With r2SCAN+U shifted to the HSE06 gap, we obtain for Ca(VO)2(PO4)2·4H2O (P1) a refractive index at 589 nm (at 29° from a) of 1.68, a refractive index at 589 nm (at 30° from b) of 1.68 and a refractive index at 589 nm (nearly perpendicular to the ab plane) of 1.82.
Calculations on Mg3Fe3(PO4)4 (P1) with r2SCAN+U yield a bulk over shear modulus of 2.19, a longitudinal sound speed of 6.34 km/s, a transverse sound speed of 3.37 km/s, a mean sound speed of 3.77 km/s, a Debye temperature of 484 K and a minimum lattice thermal conductivity of 1.4 W/(m K).
With HSE06, we obtain for Ba4PdTaO8 (Cmmm) a calculated band gap of 2.36 eV.
With r2SCAN+rVV10 shifted to the HSE06 gap, we obtain for Rb3PaPu3Se8 (R-3m) a calculated onset above band gap of 0.00 eV, an onset of direct absorption at 10 per μm of 2.12 eV, a direct absorption at 589 nm of 8.5 per μm and an efficiency of an ideal solar cell 0.5 μm thick by direct absorption of 20.2 %.
With r2SCAN shifted to the HSE06 gap, we obtain for CuSbF7 (Imma) a refractive index at 589 nm (along a) of 1.44, a refractive index at 589 nm (along b) of 1.39 and a refractive index at 589 nm (along c) of 1.39.
With r2SCAN, we obtain for Nb2V3Mo2 (R-3m) a states at the Fermi level of 0.92 per eV per atom.
With r2SCAN, we obtain for Ti6NbGa5 (Immm) a plasma frequency of 2.08 eV, a rms Fermi velocity of 2.02 ×10⁵ m/s, a resistivity times mean free path of 23.8 ×10⁻¹⁶ Ω m², a lowest plasma frequency of 1.79 eV, a highest plasma frequency of 2.29 eV and a resistivity times mean free path along best axis of 20.7 ×10⁻¹⁶ Ω m².
With r2SCAN, we obtain for SrY2F8 (P4/mmm) a nearest neighbours (Y–F) of 2.28 Å and a nearest neighbours (Sr–F) of 2.50 Å.
With r2SCAN, we obtain for CsB3H8 (Cmcm) a field gradient Vzz (Cs) of 0.96 ×10²¹ V/m², a field gradient's asymmetry (Cs) of 0.13, a quadrupole coupling size (Cs) of 0.080 MHz and a highest NQR line (Cs) of 0.017 MHz.
With r2SCAN, we obtain for Ca2Ir3ZnSi4 (P-4m2) an electrons per atom (filled shells, Ir 5d) of 8.3, a band centre from the Fermi level (filled shells, Ir 5d) of -3.36 eV, an electrons per atom (filled shells, Zn 3d) of 9.9, a band centre from the Fermi level (filled shells, Zn 3d) of -7.90 eV, an electrons per atom (filled shells, Si 3p) of 3.1 and a band centre from the Fermi level (filled shells, Si 3p) of -3.96 eV.
With r2SCAN with spin–orbit coupling, we obtain for SrSnS2 (Pmc21) a valence spin splitting of 12 meV, a valence spin splitting coefficient α of 0.34 eV Å, a conduction spin splitting of 31 meV and a conduction spin splitting coefficient α of 0.99 eV Å.
With r2SCAN+rVV10, we obtain for FrRbTe (Pnma) a mean Bader basin volume (Fr) of 49.5 Å³, a mean Bader basin volume (Rb) of 31.1 Å³ and a mean Bader basin volume (Te) of 65.1 Å³.
With r2SCAN+U+rVV10, we obtain for Ag2PbNiCl8 (P2/m) a volume of 24.1 Å³/atom.
With r2SCAN, we obtain for ZrTiAl2 (P4/mmm) a states at the Fermi level of 0.48 per eV per atom.
With r2SCAN, we obtain for Pd5SnSi (P4/mmm) an electrons per atom (filled shells, Pd 4d) of 9.3, a band centre from the Fermi level (filled shells, Pd 4d) of -3.25 eV, an electrons per atom (filled shells, Sn 5s) of 1.4, a band centre from the Fermi level (filled shells, Sn 5s) of -7.86 eV, an electrons per atom (filled shells, Sn 5p) of 2.5 and a band centre from the Fermi level (filled shells, Sn 5p) of -4.25 eV.
Calculations on NiZn8 (I4/mmm) with r2SCAN yield a plasma frequency of 7.82 eV, a rms Fermi velocity of 12.1 ×10⁵ m/s, a resistivity times mean free path of 10.3 ×10⁻¹⁶ Ω m², a lowest plasma frequency of 7.47 eV, a highest plasma frequency of 8.47 eV and a resistivity times mean free path along best axis of 9.20 ×10⁻¹⁶ Ω m².